* Ti3C2O (C2/m), (010) surface plane, film thickness 9.1 Å: GGA-PBEsol electronic density of states near the Fermi level (within about 0.2 eV) 0.489 states/eV per atom
* intermetallic LaGd3Cd12 (P-6m2): r²SCAN electronic density of states near the Fermi level (within about 0.4 eV) 0.550 states/eV per atom, spin polarisation near the Fermi level -7.20 %, highest spin magnetic moment among all atomic sites 7.278 μ_B, excess enthalpy over a mechanical mixture of P63/mmc GdCd3 and P63/mmc LaCd3 5.826 meV atom⁻¹
* manganese gallium boride MnGaB (Cmmm): GGA-PBEsol electronic density of states near the Fermi level (within about 0.2 eV) 0.491 states/eV per atom
* sodium silver titanium telluride NaAg3TiTe4 (P-43m), Mn substituting for Ag, 1 out of 12: r²SCAN substitution energy -0.24 eV
* ordered Bi2Si0.5Ge0.5O5 (Cm): GW (G0W0@HSE06) lowest photon energy hν with α ≥ 10 μm⁻¹ 5.631 eV, reflectance at 589 nm 12.75 %, refractive index at a wavelength of 589 nm 2.111, optical extinction coefficient at a wavelength of 589 nm 0.000, refractive index at a wavelength of 193 nm 3.037, optical extinction coefficient at a wavelength of 193 nm 1.085
* intermetallic CoAgCu4 (P4mm): HISS electronic density of states near the Fermi level (within about 0.2 eV) 0.290 states/eV per atom, spin polarisation near the Fermi level -28.46 %
* intermetallic Ca3Ni4Sn4 (I-43m), neutral Ca-on-Sn antisite, 33-atom cell, chemical potentials of the pure elements: vdW-DF-C09 (remark: doubtful: it includes the strain energy of another functional's geometry) formation energy E_f 1.30 eV
* nickel selenide Ni2Se3 (R-3c), (10-11) surface plane, film thickness 7.5 Å: HSE theoretical VBM–CBM gap 0.00 eV
* intermetallic IrCo2Ga (F-43m), (110) surface plane, film thickness 8.2 Å: HSE12s net spin moment 1.16 Bohr magnetons per atom
* Co3NiCu3 (Imm2): EAM (force field) lowest optical phonon frequency at Γ (imaginary shown as negative) 70.57 cm^-1
* Hf2SSe3 (P2/m): r²SCAN (remark: doubtful: it includes the strain energy of another functional's geometry) E_form -1.62 eV/atom
* LiNbO3-type ZnGeO3 (R3c), Ta substituting for Ge, 1 out of 8: SevenNet-0 (machine-learned potential) substitution energy -3.63 eV